Calculated properties

[LDA] monoclinic PtS2Cl2 in #12: electron effective mass = 0.97 m_e
[r²SCAN] L12 NbRu3 in Pm-3m, Cd substituting for Nb, 1 in 8 (remark: doubtful): substitutional energy = 2.9 eV
[MACE-MPA-0 (machine-learned potential)] triclinic ordered In0.8Al0.2P0.4Sb0.6 in #1, neutral Sb vacancy (site 3 of 3), 30-atom cell, from the pure elements: energy of formation = 1.8 eV
[r²SCAN] Ti2TaAl3 in Cmmm, neutral Ti vacancy, 36-atom cell, from the pure elements: energy of formation = 2.4 eV